{"compound": "CdGa2SnSb4", "space_group": "Cm, #8", "method": "PBEsol", "enthalpy of formation [eV atom⁻¹]": -0.03}
{"compound": "B2NAs", "space_group": "P-6m2", "method": "PET-OMAD-S (machine-learned potential)", "remark": "doubtful: it includes the strain energy of another functional's geometry", "enthalpy of formation [eV atom⁻¹]": 0.70}
{"compound": "ordered ZnS0.2Se0.8", "space_group": "R3m, #160", "method": "PET-OMat-S (machine-learned potential)", "enthalpy of formation [eV atom⁻¹]": -0.73}
{"compound": "InAl5As6", "space_group": "P3m1, #156", "method": "PBEsol", "enthalpy of formation [eV atom⁻¹]": -0.37}
{"compound": "CuAsSe2", "space_group": "I-42d, #122", "experimental value": "CuAsSe2 (phase not stated): formation enthalpy -73.8 kJ/mol, or -0.191 eV/atom (298 K, EMF)", "method": "AM05", "enthalpy of formation [eV atom⁻¹]": 0.08}
{"compound": "LiNaO", "space_group": "P4/nmm, #129", "method": "PBEsol", "enthalpy of formation [eV atom⁻¹]": -1.54}
{"compound": "Mg3Cd2ZnSe6", "space_group": "P1, #1", "system": "P1 site ordering, fraction of unlike pairs = 50%", "method": "LDA", "remark": "doubtful: it includes the strain energy of another functional's geometry", "enthalpy of formation [eV atom⁻¹]": -0.90}
{"compound": "ordered CdS0.25Te0.75", "space_group": "Pm, #6", "method": "PBEsol", "enthalpy of formation [eV atom⁻¹]": -0.31}
{"compound": "CaMgPBr", "space_group": "R3m, #160", "method": "MACE-MPA-0+D3(BJ) (machine-learned potential)", "enthalpy of formation [eV atom⁻¹]": -1.42}
{"compound": "Ba2CuSe3", "space_group": "P-6, #174", "method": "PBEsol", "enthalpy of formation [eV atom⁻¹]": -0.98}
{"compound": "NaLaHf2O6", "space_group": "I-42m, #121", "method": "PBE", "enthalpy of formation [eV atom⁻¹]": -3.25}
{"compound": "ordered In0.4Ga0.6P", "space_group": "R3m, #160", "method": "PBEsol", "enthalpy of formation [eV atom⁻¹]": -0.30}
{"compound": "Nd3Ni2Ga9", "space_group": "Immm, #71", "method": "PBE", "enthalpy of formation [eV atom⁻¹]": -0.56}
{"compound": "Cu3Mg2CdSb4", "space_group": "P-42m, #111", "method": "PET-OMat-S (machine-learned potential)", "enthalpy of formation [eV atom⁻¹]": 0.05}
{"compound": "SrCaTiSnO6", "space_group": "I-4, #82", "method": "PBE", "enthalpy of formation [eV atom⁻¹]": -2.67}
{"compound": "ordered HgS0.25Se0.5Te0.25", "space_group": "P3m1, #156", "method": "PBEsol", "enthalpy of formation [eV atom⁻¹]": -0.17}
{"compound": "NiPdSi2", "space_group": "P21, #4", "method": "PBEsol", "enthalpy of formation [eV atom⁻¹]": -0.44}
{"compound": "CdGeSe2", "space_group": "P4mm, #99", "method": "rVV10", "enthalpy of formation [eV atom⁻¹]": -0.09}
{"compound": "ScBiO2Te", "space_group": "I4mm, #107", "method": "LDA", "remark": "doubtful: it includes the strain energy of another functional's geometry", "enthalpy of formation [eV atom⁻¹]": -2.01}
{"compound": "ordered WVS1.5Se2.5", "space_group": "P3m1, #156", "method": "PBE+D3(BJ)", "enthalpy of formation [eV atom⁻¹]": -0.74}
{"compound": "In3Al2B3N8", "space_group": "Pmm2, #25", "method": "PBEsol+D3(BJ)", "remark": "doubtful: it includes the strain energy of another functional's geometry", "enthalpy of formation [eV atom⁻¹]": -0.21}
{"compound": "Ni3N", "space_group": "P6322", "method": "PBEsol", "enthalpy of formation [eV atom⁻¹]": -0.07}
{"compound": "ordered Pd2Ge0.5Si0.5", "space_group": "C2/m, #12", "method": "PBE", "enthalpy of formation [eV atom⁻¹]": -0.49}
{"compound": "HfTiNbN3", "space_group": "Cmcm, #63", "method": "MACE-MPA-0 (machine-learned potential)", "enthalpy of formation [eV atom⁻¹]": -1.51}
{"compound": "Ga3NPAs", "space_group": "P3m1, #156", "method": "LDA", "enthalpy of formation [eV atom⁻¹]": -0.20}
{"compound": "ordered Hf0.25Ti0.75N", "space_group": "Pm-3m, #221", "method": "PBEsol", "enthalpy of formation [eV atom⁻¹]": -1.86}
{"compound": "BeZnSeTe", "space_group": "R3m, #160", "method": "PBE", "enthalpy of formation [eV atom⁻¹]": -0.55}
{"compound": "HfSnO4", "space_group": "P-4m2", "method": "LAK", "remark": "doubtful: it includes the strain energy of another functional's geometry", "enthalpy of formation [eV atom⁻¹]": -2.85}
{"compound": "NbPtS4", "space_group": "P2/m, #10", "method": "PBE", "remark": "doubtful: it includes the strain energy of another functional's geometry", "enthalpy of formation [eV atom⁻¹]": -0.58}
{"compound": "ordered Si0.25Ge1.75Mo", "space_group": "Pm, #6", "method": "PBEsol", "enthalpy of formation [eV atom⁻¹]": -0.27}
{"compound": "C54 TiGe2", "space_group": "Fddd, #70", "method": "PW91", "remark": "doubtful: it includes the strain energy of another functional's geometry", "enthalpy of formation [eV atom⁻¹]": -0.39}
{"compound": "ScTaC2", "space_group": "Imma, #74", "method": "PET-OMAD-S (machine-learned potential)", "enthalpy of formation [eV atom⁻¹]": -0.74}